Simulation summary

According to r2SCAN+rVV10, a single Ta adatom on Ir(111) under 1.5% of biaxial compression has a shortest adatom–Ir bond length at the global-minimum site of 2.39 angstrom, a perpendicular height over the clean surface's highest atom, in the most favorable site of 1.87 angstrom, a Bader charge q in the most favorable site of 1.22 e, a magnitude of the Hirshfeld atomic spin population N↑ − N↓ of the adatom at the minimum-energy site of 0.00 Bohr magnetons and a ΔE_hcp-fcc of -0.237 eV.

According to HSE06 on r2SCAN geometries, an O atom (bonded to 3 In and 1 Zn; 3.93 Å from the defect) at interstitial H (charge -1; as a hydroxyl; nearest metals Zn at 2.5 Å, In at 2.6 Å, In at 2.6 Å, In at 2.7 Å and In at 3.1 Å) in amorphous In-Zn-O with In:Zn = 5:1 (remark: such values missed their lab check; a learned potential made the glass; it may ionize in a larger cell; metals trap two of the electrons, and in HSE06 such forms are almost never as stable as charge +1; includes a lasting rearrangement of the glass) has a ¹⁷O quadrupolar coupling constant C_Q of -2.04 MHz.

At the transition-state theory with Eckart tunneling on r2SCAN-D4//ωB97X-D3(BJ) level, the gas-phase conversion of Si(CH₃)₄ to Si(CH₃)₃(OCH₂CH₃) via protonolysis by CH₃CH₂OH with release of CH₄ (remark: the same calculation in ωB97M-V missed its lab check on rates) shows a decadic logarithm of the reaction rate constant in cm³ per molecule per second at 100 °C in the high-pressure limit of -38.8, a decadic logarithm of the reaction rate constant in cm³ per molecule per second at 200 °C in the high-pressure limit of -33.6, a decadic logarithm of the reaction rate constant in cm³ per molecule per second at 300 °C in the high-pressure limit of -30.2 and a decadic logarithm of the reaction rate constant in cm³ per molecule per second at 400 °C in the high-pressure limit of -27.9.

At the optB88-vdW on rev-vdW-DF2 geometries level, an ordered monolayer of the phosphonic acid C12H27O3P (R-PO(OH)2 → RPO3H* + ½ H2, R = dodecyl) on bare Re(0001) (4.36 molecules per nm², 2 per cell) (remark: not checked against measurements) shows a reaction energy per molecule relative to the uncoated surface and gas-phase molecules (negative = favorable) of -3.70 eV.

According to HSE06 on r2SCAN+rVV10 geometries, polar orthorhombic (Pca21) ZrO2 with Ce on 12.5% of the cation sites ((001) film at +2% biaxial strain, one quasi-random Zr28Ce4O64 cell, uniform polarization reversal with oxygen crossing the cation planes, through Pbcm) (remark: not checked against measurements) has a polarization reversal barrier of 181.2 meV per formula unit.

According to r2SCAN on HSE06 geometries, La on Zr's site in ZrSiO4 in I41/amd (charge 0, spin 1/2, about C1 symmetry, nucleus: Si with 4 O at 1.61 to 1.66 Å, 2.86 Å from the atom with the most spin) (remark: the defect's images may have set the spin's place) has a net unpaired spin inside the atomic Voronoi polyhedron of -0.004 electrons.

At the r2SCAN meta-GGA level, Be on Si's site in Ni3Si in Pm-3m (rich limits set by the pure elements or spontaneous vacancies, ignoring other compounds) (remark: not checked against measurements) shows a dissolution energy of Be from bulk Be (Ni-rich) of -0.60 eV and a dissolution energy of Be from bulk Be (Si-rich) of 1.14 eV.

According to DD-r2SCAN, boron substituting for silicon next to oxygen substituting for nitrogen in β-Si₃N₄ (N site, CN = 3 (Si), d_avg = 1.74 Å, M = 1 μB (q = -1), 0 μB (q = -2), metastable at q = -2) (remark: one charge is never the lowest (negative U); the pair isn't bound at some charges) has a (−/2−) thermodynamic transition level above the valence band edge of 5.96 eV and a (−/2−) thermodynamic transition level below the conduction band edge of 0.99 eV.

According to PBEsol on r2SCAN geometries, Ca migration by the vacancy mechanism in Cu in Fm-3m (on Cu's site, paired with a vacancy of Cu) (remark: not checked against measurements) has a barrier to long-range 3D migration of 0.95 eV, a highest saddle-point energy for solute jumps, relative to the most stable solute–vacancy pair of 0.95 eV and a solute–vacancy binding enthalpy at 0 K (positive when the pair is bound) of 0.74 eV.

At the HSE06 hybrid DFT level, a Si dangling bond back-bonded to three C atoms near the interface of SiO₂ on the polar (0001) and (000-1) faces of 4H-SiC (0.8 Å into the 4H-SiC from interface 1, the Si face, (0001), of 4H-SiC against SiO2, total charge 0, reaction: Si• + H2 → Si-H + H) (remark: one path at one site in one model; this method missed its lab check) shows an asymptotic reaction energy (separated reactants to separated products) of 0.91 eV.

At the r2SCAN+rVV10 level, the etch step (*Ge)2(*GeH)Si(OH) + HBr(g) → (*Ge)(*GeH)SiBr(OH) + *GeH (HBr breaking the Si-Ge back bond) on slab of Si₀.₅Ge₀.₅(100) with OH and H bonded to the Si and Ge atoms of each dimer, respectively, on alternating sides of the row (Si site, starting coordination 1 O (1.66 Å) + 3 Ge (2.39, 2.39, 2.46 Å), rupture of the 2.39 Å bond, lateral cell area 1.22 nm²) (remark: not checked against measurements; one random arrangement of the alloy) shows an E_ads of the reactant (negative if bound) of -0.48 eV, a reaction energy from separated reactants to product of -0.26 eV and a relative energy of the product at the best site found (separated reactants as zero) of -0.55 eV.

According to ωB97X-D3(BJ), the reactant complex of the gas-phase ligand exchange MoCl5 + Al(N(CH3)2)3 → Mo(N(CH3)2)Cl4 + Al(N(CH3)2)2Cl (2S+1 = 2) has a Mo–Cl distance (bond broken in the reaction) of 2.33 angstrom, a Mo–Cl Mayer BO (bond cleaved in the reaction) of 0.95, an Al–N distance (bond broken in the reaction) of 1.79 angstrom, an Al–N Mayer BO (bond cleaved in the reaction) of 1.09, a r(Mo–N) for the bond made in the reaction of 3.91 angstrom and a Mayer bond index of the Mo-N bond that the reaction creates of 0.00.

At the rev-vdW-DF2//r2SCAN+rVV10 level, the etch step NF3(g) → F (on 1 Zn) + NF2 (on 1 S) (NF3 breaking its N-F bond) on zb-ZnS(110), bare (1.22 nm² supercell) (remark: not checked against measurements) shows a reactant adsorption energy before reaction (negative means binding) of -0.18 eV and a reaction energy from the separated reactants to the product of -0.32 eV.

According to LAK with a full core hole on r2SCAN geometries, an O atom (neighbours Ga at 1.86 Å (which has 4 O), Zn at 2.01 Å (3 O), Zn at 2.04 Å (4 O), In at 2.56 Å (6 O); 2.45 Å from the defect) at an O vacancy (charge +2; the missing O was bonded to 2 Ga and 2 Zn; nearest metals Zn at 2.1 Å, Ga at 2.3 Å, Ga at 2.4 Å, Zn at 2.4 Å and Ga at 2.9 Å) in low-density a-InGaZnO₄ (ρ = 5.53 g/cm³) (remark: such values missed their lab check; a learned potential made the glass) has an E_onset(with defect) − E_onset(without defect) for the same atom's O K-edge absorption of -0.70 eV and a defect-induced shift of the same atom's O K-edge absorption centroid of -0.16 eV.

At the RPBE//r2SCAN+rVV10 level, the reaction O-Si(SiCl3)Cl2* + iPrOH → O-Si(SiCl3)Cl(OiPr)* + HCl (co-reactant's ligand exchange; following O-H* + Si2Cl6 → O-Si(SiCl3)Cl2* + HCl; the grafted Si is bonded to one O of the surface; SiCl3 = trichlorosilyl) on α-cristobalite SiO₂(101) with a single-silanol surface concentration of 4.9 × 10¹⁴ cm⁻² (cell area 1.63 nm²) (remark: r2SCAN+rVV10 missed its lab check on barriers; a higher saddle may lie on the way) shows a ΔE‡ relative to the adsorbed reactants of 0.71 eV, an E(TS) − E(separated reactants) of 0.66 eV and a transition-state energy relative to the adsorbed products of 0.83 eV.

At the r2SCAN+rVV10//rev-vdW-DF2 level, CH3C(CH2)NC(CH2)NC(CH2)CH3 adsorbed on Al/Cu-terminated η2-CuAl(001) (axes b < c < a) (remark: the same calculation in rev-vdW-DF2 missed its lab check) shows an energy of formation from CH₄(g), NH₃(g) and H₂(g) of 7.98 eV.

According to LC-ωPBE-D3(BJ)/SMD//B3LYP-D4, the aqueous cleavage of the Si-Ge bond of SiF3-Ge(GeH3)3 (a cluster model of SiGe) by HF2⁻ (3 further explicit waters, etchant at 1 mol/L, associative path) (remark: this method missed its lab check; no saddle was found, so a constrained structure stands in for it) has a Gibbs energy of activation Δ‡G for TS1 measured from the isolated reactants (formation of the Si-F bond, 25 °C) of 34.2 kJ/mol.

At the HSE06 ΔSCF on r2SCAN geometries level, an In atom (with a share of the trapped electrons; neighbours O at 2.12, 2.18, 2.20 and 2.32 Å; nearest metal Ga at 2.68 Å; 2.12 Å from the defect) at an O vacancy (charge 0; the missing O was bonded to 2 In, 1 Ga and 1 Zn; nearest metals Ga at 1.5 Å, In at 2.1 Å, In at 2.6 Å, Zn at 2.9 Å and Zn at 3.0 Å) in non-crystalline In–Ga–Zn oxide with [In]:[Ga]:[Zn] = 3:2:1 (remark: not checked against measurements; a learned potential made the glass) shows an In 3d binding energy relative to the average for indium in the defect-free film of -0.44 eV.

At the HSE06 hybrid DFT level, tungsten substituting for aluminum in wurtzite AlN (charge -1, spin 2, about Cs symmetry, nucleus: Al with 4 N at 1.83 to 1.90 Å, 3.32 Å from the atom with the most spin, mean of 2 alike) (remark: sensitive to the k-mesh; the isotropic part lacks core polarization) shows a principal ²⁷Al hyperfine coupling of smallest magnitude of 8.63 MHz, an intermediate-magnitude principal value of the ²⁷Al hyperfine tensor of 9.11 MHz and a principal ²⁷Al hyperfine coupling of largest magnitude of 10.4 MHz.

At the rev-vdW-DF2 level, the reaction Ni(Me-amd)* → Ni* + Me-amd* on Ni/Si-terminated NiSi(010) (axes b < a < c) (Me-amd: N,N'-dimethylacetamidinate) (remark: this method missed its lab check; the barrier may be too low, as DFT didn't follow the whole path) shows a forward activation barrier from the adsorbed reactant of 0.50 eV.

At the r2SCAN meta-GGA level, a native oxygen interstitial in hexagonal La₂O₃ (spin state with total moment 0 μB for defect charge +2 and 1 μB for defect charge +1, metastable form of the defect at charge +1) (remark: one charge is never the lowest (negative U); one vibration describes it poorly; the host also self-traps holes; such barriers missed their lab check, and real ones can be far lower) shows a classical activation energy for hole capture at charge +1, from the CC diagram of 0.89 eV.

At the ωB97M-V//ωB97X-D3(BJ) level, the product complex of the gas-phase protolysis W((CH3)3CN)2(N(CH3)2)2 + HI → W((CH3)3CN)2(N(CH3)2)I + HN(CH3)2 (total electron spin 0) (remark: not checked against measurements) shows an enthalpy relative to the separated reactants at 298 K of -128.2 kJ/mol.

At the HSE06 on r2SCAN geometries level, an O atom (bonded to 3 Ga; 2.75 Å from the defect) at an O vacancy (charge +2; the missing O was bonded to 3 Ga; nearest metals Ga at 1.8 Å, Ga at 2.1 Å, Ga at 2.4 Å, Ga at 2.8 Å and Ga at 3.3 Å) in glassy Ga₂O₃ (remark: such values missed their lab check; a learned potential made the glass; the structure isn't a minimum in HSE06; includes a lasting rearrangement of the glass) shows a ¹⁷O quadrupolar coupling constant C_Q of 5.89 MHz.

At the HSE06 hybrid DFT level, tin substituting for gallium next to hydrogen in an interstitial position in wurtzite GaN (charge +1, spin 1/2, about Cs symmetry, nucleus: H with 1 N at 1.03 Å, part of the defect, 3.57 Å from the atom with the most spin) (remark: this charge is never the stable one) shows an isotropic ¹H HFCC a_iso of 137 MHz, a ¹H anisotropic hyperfine constant b (A∥ = a + 2b) of 3.07 MHz, a net unpaired spin inside the atomic Voronoi polyhedron of 0.054 electrons, a s-orbital spin population in the atom's PAW sphere of 0.033 electrons and a p-orbital spin population in the atom's PAW sphere of -0.001 electrons.

At the PBE0-D3(BJ)/SMD//B3LYP-D4 level, the aqueous cleavage of the Si-O bond of Si(OH)2F-OSi(OH)3 (a cluster model of SiO2) by H3PO4 (6 further explicit waters, etchant at 1 mol/L, associative path) (remark: this method missed its lab check) shows a relative Gibbs energy of the pre-reactive complex (25 °C, separated reactants as zero) of -6.6 kJ/mol, a Gibbs energy of activation Δ‡G for TS1 measured from the isolated reactants (formation of the Si-O bond, 25 °C) of 30.4 kJ/mol, a Gibbs free energy at 25 °C of adduct intermediate Int1 referenced to the infinitely separated reactants of 19.7 kJ/mol, a free energy of the hydrogen-transfer transition state TS2 with respect to the isolated reactants at 25 °C of 48.8 kJ/mol, a G_rel of intermediate 2 (adduct, 25 °C, reference: reactants at infinite separation) of 49.9 kJ/mol and a free energy of the third transition state (Si-O bond breaking) with respect to the isolated reactants at 25 °C of 53.0 kJ/mol.

At the HSE06 on r2SCAN geometries level, a Ga atom (neighbours O at 1.89, 1.90, 1.94, 1.98 and 2.08 Å; nearest metal Zn at 3.20 Å; 2.57 Å from the defect) at interstitial H (charge +1; as a hydroxyl; nearest metals Zn at 2.3 Å, Ga at 2.4 Å, Zn at 2.5 Å, Ga at 2.6 Å and Zn at 3.1 Å) in non-crystalline In–Ga–Zn oxide with [In]:[Ga]:[Zn] = 1:1:4 (remark: such values missed their lab check; a learned potential made the glass; includes a lasting rearrangement of the glass; the sign means little, as η is near 1) shows a gallium-71 quadrupolar coupling C_Q of -8.0 MHz and an asymmetry parameter of the nuclear quadrupole interaction of 0.90.

At the r2SCAN on r2SCAN+rVV10 geometries level, intact adsorbed HI on Ru(0001), with a quarter layer of O in hcp hollows (2×2) (coverage 0.99 per nm²) (remark: at best metastable, as a reacted form is lower) shows an adsorbate-modified work function of 4.62 eV.

At the RPBE on rescaled r2SCAN geometries level, a freestanding 1.16-nm-thick (110)-oriented thin film of Al₂Sc in No. 227 (9 atomic layers, Al-terminated on both sides, T = 300 K, transport along [001]) (remark: not checked against measurements) shows a ballistic electrical conductance per unit transverse length of 5.47 G₀/nm, a Sharvin conductance per unit area of 0.362 ×10¹⁵ S/m², a per-area ballistic conductance ratio (G/A)/(G/A)_bulk of 0.692 and a conductivity relative to bulk at the same constant relaxation time of 0.430.

At the r2SCAN meta-GGA level, He trapped at a vacancy of N in MoN in Pnma (He next to 4 Mo and 3 N) (remark: not checked against measurements) shows a ZPE-uncorrected E_bind(He_i–vacancy) with attraction taken as positive of 0.68 eV and an interstitial He–vacancy binding energy including zero-point energy (positive = attractive) of 0.73 eV.

According to HSE06 on r2SCAN geometries, an O atom (bonded to 3 Ga; 2.18 Å from the defect) at an O vacancy holding two H (charge +2; as one H on metal and a hydroxyl; the missing O was bonded to 3 Ga; nearest metals Ga at 1.8 Å, Ga at 2.3 Å, Ga at 2.7 Å, Ga at 3.0 Å and Ga at 3.0 Å) in amorphous In-Ga-O with In:Ga = 1:2 (remark: such values missed their lab check; a learned potential made the glass) has a ¹⁷O quadrupolar coupling constant C_Q of 4.47 MHz.

At the r2SCAN meta-GGA level, a near-interface V_O–Cl complex for a-Al₂O₃ on ZnO(112̄0) (distance from interface 1 into the amorphous Al₂O₃: 0.5 Å) (remark: one site in one model; a lower structure may be missing; not checked against measurements) shows a binding energy relative to an isolated Cl atom (positive if bound) with the Fermi level at the valence band maximum of ZnO of 0.77 eV, an energy gain on capture of a neutral Cl atom from vacuum (Fermi level at the centre of the ZnO gap, positive if exothermic) of 1.39 eV and an energy cost of removing the bound Cl as a free atom with EF at the conduction band edge of ZnO of 2.01 eV.

At the optB88-vdW on rev-vdW-DF2 geometries level, an ordered monolayer of the phosphonic acid C12H24F3O3P (R-PO(OH)2 → RPO3H* + ½ H2, R = 12,12,12-trifluorododecyl) on bare Al(111) (3.63 molecules per nm², 1 per cell) (remark: not checked against measurements; a thicker slab binds a little more weakly) shows a reaction energy per molecule relative to the uncoated surface and gas-phase molecules (negative = favorable) of -4.09 eV.